Calculated properties

ZrPd₂Cu (I4/mmm, tetragonal); PBEsol; E_f -0.63 eV per atom
Hf8MoW3Pb4 (I4/mmm); PET-OMat-S (machine-learned potential) (remark: doubtful: it relaxed to a cell whose proportions differ from the given one's by over 8%); E_f 0.00 eV per atom
MgBeSi2As2P2 (C2); r2SCAN; E_f -0.37 eV per atom
Tl₂HgSnTe₄ (I4̄2m, tetragonal); PBEsol; E_f -0.21 eV per atom
HfPd₅Al (P4/mmm, tetragonal); PBEsol; E_f -0.80 eV per atom
Ge₃Sn₂Pb₃ (Fmm2, orthorhombic); AM05 (remark: doubtful: it includes the strain energy of another functional's geometry); E_f 0.21 eV per atom
ZrPt2Se4Te2 (Cm); r2SCAN+D3(BJ); E_f -0.71 eV per atom
Zr₂VTe₆ (C2/m, monoclinic), 2D form, layer number N = 1; HSE06+D3(BJ) (remark: doubtful: it includes the strain energy of another functional's geometry); E_f -0.64 eV per atom
BeCd2ZnS4 (R3m); r2SCAN; E_f -0.85 eV per atom
Os₄Sb₄Te₃S (P1, triclinic); PET-MAD-S 1.6 (machine-learned potential); E_f -0.14 eV per atom
Pt₈PdCu₂ (C2/m, monoclinic); r2SCAN; E_f -0.09 eV per atom
Ti₄MoN₄ (I4/m, tetragonal); PET-MAD-S 1.6 (machine-learned potential); E_f -1.68 eV per atom
NbVO₅ (P1̄, triclinic); LDA (remark: doubtful: it includes the strain energy of another functional's geometry); E_f -2.80 eV per atom
Ni3Cu5 (Cmmm); PBEsol; E_f 0.03 eV per atom
Nb₆Si₃S₃TeSe₂ (P31m, trigonal); rev-vdW-DF2; E_f -0.63 eV per atom
CaFeC (P4/nmm, tetragonal); HSE06 (remark: doubtful: it includes the strain energy of another functional's geometry); E_f 0.39 eV per atom
Mg₁₂PdIn₃ (P4/mmm, tetragonal); PBEsol; E_f -0.15 eV per atom
Ni₆SiGe (Fm3̄m, cubic); r2SCAN+rVV10 (remark: doubtful: it includes the strain energy of another functional's geometry); E_f -0.36 eV per atom
In₅AlP₄Sb₂ (Cm, monoclinic); AM05 (remark: doubtful: it includes the strain energy of another functional's geometry); E_f -0.16 eV per atom
V₄CuAgGa₂ (Pm, monoclinic); r2SCAN; E_f -0.06 eV per atom
ZrPd₄Zn₅ (P4/mmm, tetragonal); r2SCAN+SOC (remark: doubtful: it includes the strain energy of another functional's geometry); E_f -0.52 eV per atom
MnFe₂Ni₃ (Amm2, orthorhombic); HSE06 (remark: doubtful: it includes the strain energy of another functional's geometry); E_f -0.03 eV per atom
Ag₅Sn (Cmmm, orthorhombic); PBEsol; E_f -0.02 eV per atom
TlInF₃ (C2/m, monoclinic); LDA (remark: doubtful: it includes the strain energy of another functional's geometry); E_f -2.26 eV per atom
Bi6SeS5Te3 (Cm); PET-OMat-S+D3(BJ) (machine-learned potential); E_f -0.33 eV per atom
W₂SnS₄Se₂ (Cm, monoclinic); r2SCAN+D3(BJ); E_f -0.52 eV per atom
AuAl (Pnma); PET-OMAD-S (machine-learned potential); E_f -0.42 eV per atom; vs expt.: AuAl (β): formation enthalpy -77.4 kJ/mol, or -0.401 eV/atom
CsRbIn₂O₂ (Cm, monoclinic); optB86b-vdW (remark: doubtful: it includes the strain energy of another functional's geometry); E_f -1.23 eV per atom
La₄SOSe₄ (Amm2, orthorhombic); LDA; E_f -2.34 eV per atom
Co₂PtNi₆ (C2/m, monoclinic); PBEsol; E_f -0.02 eV per atom
cotunnite-type manganese(II) fluoride (Pnma, orthorhombic); HSE06 (remark: not the ground state); E_f -2.81 eV per atom; vs expt.: MnF2 (P42/mnm): formation enthalpy -795.5 kJ/mol, or -2.748 eV/atom (298 K)
IrPd5 (Amm2); PET-OMat-S (machine-learned potential); E_f 0.09 eV per atom